DFT results

ScMgRhIr in F-43m by r2SCAN => 450 nm reflectance 42 %, 550 nm reflectance 56 %, 633 nm reflectance 59 %, 650 nm reflectance 59 %
orthorhombic Al$_{16}$La$_{2}$Ni$_{9}$ in Immm by r2SCAN => 450 nm reflectance 51 %, 550 nm reflectance 50 %, 633 nm reflectance 51 %, 650 nm reflectance 51 %
rhombohedral Mo$_{4}$V$_{3}$ in R-3 by r2SCAN => 450 nm reflectance 56 %, 550 nm reflectance 60 %, 633 nm reflectance 60 %, 650 nm reflectance 60 %
orthorhombic BiS$_{4}$SbTl$_{2}$ in Imma by r²SCAN+rVV10 => 450 nm reflectance 55 %, 550 nm reflectance 48 %, 633 nm reflectance 45 %, 650 nm reflectance 45 %
orthorhombic CaMg$_{7}$Zn$_{5}$ in Imm2 by r2SCAN => 450 nm reflectance 79 %, 550 nm reflectance 80 %, 633 nm reflectance 79 %, 650 nm reflectance 79 %
Ba4Ag3Al in Pmm2 by r2SCAN => 450 nm reflectance 38 %, 550 nm reflectance 49 %, 633 nm reflectance 58 %, 650 nm reflectance 60 %
hexagonal IrNi in P-6m2 by r2SCAN => 450 nm reflectance 67 %, 550 nm reflectance 68 %, 633 nm reflectance 67 %, 650 nm reflectance 67 %
tetragonal Se$_{4}$Y$_{5}$Zn in I4/m by r2SCAN => 450 nm reflectance 31 %, 550 nm reflectance 36 %, 633 nm reflectance 42 %, 650 nm reflectance 44 %
trigonal PdSTe in P3m1 by r²SCAN+rVV10 => 450 nm reflectance 71 %, 550 nm reflectance 73 %, 633 nm reflectance 73 %, 650 nm reflectance 72 %
tetragonal Ge$_{3}$Ni$_{12}$W in P4/mmm by r2SCAN => 450 nm reflectance 57 %, 550 nm reflectance 61 %, 633 nm reflectance 67 %, 650 nm reflectance 68 %
BaYPt10 in Pmmm by r2SCAN => 450 nm reflectance 59 %, 550 nm reflectance 64 %, 633 nm reflectance 65 %, 650 nm reflectance 65 %
orthorhombic BiGeSr in Cmcm by r²SCAN+rVV10 => 450 nm reflectance 46 %, 550 nm reflectance 46 %, 633 nm reflectance 54 %, 650 nm reflectance 55 %
monoclinic Cu$_{3}$ZnZr in P2$_{1}$/m by r2SCAN => 450 nm reflectance 48 %, 550 nm reflectance 57 %, 633 nm reflectance 59 %, 650 nm reflectance 61 %
Ca3Cu3Zn in Cmcm by r2SCAN => 450 nm reflectance 60 %, 550 nm reflectance 75 %, 633 nm reflectance 77 %, 650 nm reflectance 77 %
tetragonal Ce$_{4}$O$_{10}$Pa in I4/mmm by r2SCAN => 450 nm reflectance 27 %, 550 nm reflectance 21 %, 633 nm reflectance 19 %, 650 nm reflectance 19 %
hexagonal P$_{2}$PtTi$_{2}$ in P6$_{3}$/mmc by r2SCAN => 450 nm reflectance 49 %, 550 nm reflectance 47 %, 633 nm reflectance 54 %, 650 nm reflectance 54 %